Simulation summary

Crystal & Space group & System & Method & Remark & Surface energy [J/m2] \\
\hline
GaInBP3 & Cm, No. 8 & (010) slab, 7.3 Å thin film & PBEsol & - & 0.71 \\
Sr2Cu3Al6 & P-62m & (10-10) surface, 6.7 Å film & PBEsol & - & 0.98 \\
W3Ti & Fm-3m, No. 225 & (110) slab, 6.7 Å thin film & EAM (force field) & - & 2.17 \\
ZnCa5O6 & C2/m, No. 12 & (010) slab, 14.9 Å thin film & r²SCAN+D3(BJ) & - & 1.80 \\
Co2RhLa6 & P-31m, No. 162 & (10-10) slab, 12.1 Å thin film & PBEsol & - & 0.99 \\
Au4Ag5 & I4/mmm & (100) surface, 8.6 Å film & mBEEF & doubtful: it includes the strain energy of another functional's geometry & 0.87 \\
RuB & I4_1md, No. 109 & (110) slab, 4.0 Å thin film & PET-MAD-S 1.6 (machine-learned potential) & - & 3.42 \\
B20 NiSi & P2_13, No. 198 & (001) slab, 11.2 Å thin film & r²SCAN & - & 0.89 \\
CuAuCs2Se2 & C2/m, No. 12 & (010) slab, 8.1 Å thin film & PBEsol & - & 0.30 \\
MgLa2SiO6 & I4/m & (100) surface, 5.4 Å film & optPBE-vdW & doubtful: it includes the strain energy of another functional's geometry & 1.23 \\
PdIr2Si2 & P4/mbm, No. 127 & (100) slab, 14.0 Å thin film & SevenNet-0 (machine-learned potential) & - & 1.06 \\
CuRh5 & C2/m, No. 12 & (110) slab, 10.2 Å thin film & PBEsol & - & 2.81 \\
SnGa2Te & I-42d, No. 122 & (110) slab, 13.1 Å thin film & r²SCAN+SOC & doubtful: it includes the strain energy of another functional's geometry & 0.50 \\
RuBaP & P4/nmm, No. 129 & (100) slab, 4.0 Å thin film & vdW-DF2 & - & 0.79 \\
TiW2AgAl5 & Fmm2 & (010) surface, 13.5 Å film & r²SCAN+rVV10 & doubtful: it includes the strain energy of another functional's geometry & 2.02 \\
AgHg2BSe4 & I-4 & (100) surface, 11.5 Å film & r²SCAN+D4 & doubtful: it includes the strain energy of another functional's geometry & 0.53 \\